PBEsol gives In2LuSi [P4/mmm] a bulk modulus B_0 of 75 GPa.

PBE predicts that CrN4NbTa2 [P3m1] (+3.6% (0001) biaxial strain, out-of-plane dimension fixed) (remark: doubtful) has a near-Fermi-level density of states (DOS, window half-width ≈ 0.2 eV) of 0.501 states/eV per atom, an E(ε) − E(0) of 44.54 meV atom⁻¹ and an avg. in-plane stress (+ = tension) of 14.85 GPa.

PBE+D3(BJ) gives bulk Janus 3R-MoSSe a calculated minimum direct band gap of 1.670 eV.

optB86b-vdW predicts that AuHO [Aem2] (-1.6% biaxial strain in the (100) plane) (remark: doubtful: the gap is so narrow that the bands may be inverted) has a hole effective mass m_h* harmonically averaged over directions of 0.464 mₑ.

PBEsol predicts that ZrHfO4 [R-3m] has a bulk modulus B_0 of 263 GPa.

PBEsol gives N3NbTa2 [P-62m] (+3% shear, axes [1-100] and [11-20]) a nearest-neighbor distance averaged over all atoms of 2.078 Å, a distance from nitrogen to the closest atom in its first coordination shell of 2.035 Å and a longest N bond length in the first coordination shell of 2.161 Å.

PBEsol gives ordered Sc0.5Al0.5N [R-3m] (remark: without LO-TO splitting) a highest Γ-point phonon frequency of 680 cm⁻¹.

PBE gives S4TiV [P-3m1] (same cell size and shape as HfVS4) a total magnetic moment per atom of 0.17 μB/atom.

PBE gives Cd3PbSe4 [Pm-3m] a near-Fermi-level density of states (DOS, window half-width ≈ 0.2 eV) of 0.155 states/eV per atom.

PET-OMat-S (machine-learned potential) gives RbSr3AsSe2 [P4/mmm] (-1% biaxial strain in the (001) plane) an E(ε) − E(0) of 1.441 meV atom⁻¹ and an avg. in-plane stress (+ = tension) of -0.631 GPa.

PBE predicts that CoNi2Si6 [Immm] (+2.25% biaxial strain in the (001) plane) has a near-Fermi-level density of states (DOS, window half-width ≈ 0.2 eV) of 0.163 states/eV per atom.

MACE-MPA-0 (machine-learned potential) predicts that GaAlAs2 [Pmc21] has a mean atomic volume of 23.6 Å^3/atom.

r2SCAN+rVV10 gives ordered W0.5Mo0.5O2 [P-6m2] a softest optical mode frequency at q = 0 (negative if unstable) of 30.13 cm⁻¹.

r²SCAN predicts that a 2D sheet of niobium(IV) selenide has a near-Fermi-level density of states (DOS, window half-width ≈ 0.2 eV) of 0.856 states/eV per atom.

LDA gives InScPBr [P4mm] (remark: doubtful: it includes the strain energy of another functional's geometry) a formation energy from the elements of -0.85 eV/atom.

PBE predicts that zinc aluminate spinel [Fd-3m] ((001) in-plane biaxial strain of -3%) has a calculated minimum direct band gap of 4.028 eV.

mBJ predicts that B2NP [P-6m2] (remark: doubtful) has a hole effective mass m_h* harmonically averaged over directions of 0.160 mₑ.

r²SCAN gives MnFe2Ga3O9 [Cmcm] a maximum atom-resolved spin moment of 3.950 Bohr magnetons.

optB88-vdW gives AlGaIn2OS5 [Cm] (-3.6% uniaxial strain parallel to [010]) (remark: doubtful) a hole effective mass m_h* harmonically averaged over directions of 0.611 mₑ.

Measurements on unstrained FePd (P4/mmm) find an ordered moment of 2.9 μB (for Fe, neutron diffraction). LDA gives FePd [R-3m] (-3% biaxial strain in the (10-10) plane) a near-Fermi-level density of states (DOS, window half-width ≈ 0.2 eV) of 0.963 states/eV per atom, an average band velocity magnitude at E_F of 3.540 10⁵ m/s, a spin polarisation near the Fermi level of -70.51 %, a maximum atom-resolved spin moment of 2.809 Bohr magnetons, an E(ε) − E(0) of 27.64 meV atom⁻¹ and an avg. in-plane stress (+ = tension) of -11.80 GPa.

PBE predicts that a 2D sheet of platinum(IV) selenide has a CBM depth below vacuum of 4.35 eV.

MACE-MPA-0 (machine-learned potential) gives Fe5Ni [R-3m] ((11-20) in-plane biaxial strain of +1.6%) a mean atomic volume of 13.6 Å^3/atom.

r²SCAN gives TiNbN2 [P4/mmm] (remark: doubtful: it includes the strain energy of another functional's geometry) a formation energy from the elements of -1.56 eV/atom.

LDA gives NaTl-type GaLi (same cell size and shape as LiAl) (remark: doubtful) a near-Fermi-level density of states (DOS, window half-width ≈ 0.2 eV) of 0.144 states/eV per atom.